Computed values

1. CoPTe (P2$_1$3): r2SCAN (remark: doubtful) single-crystal elastic constant C11 297.6 GPa, single-crystal elastic constant C12 25.37 GPa, ν$_{VRH}$ 0.152, polycrystalline longitudinal sound velocity 5.931 km s⁻¹
2. TiPtCo$_2$Si$_2$ (P$\bar{4}$m2): PET-OMat-S (machine-learned potential) single-crystal elastic constant C11 199.0 GPa, single-crystal elastic constant C12 157.1 GPa, single-crystal elastic constant C13 127.8 GPa, single-crystal elastic constant C33 199.8 GPa, single-crystal elastic constant C44 -585.3 GPa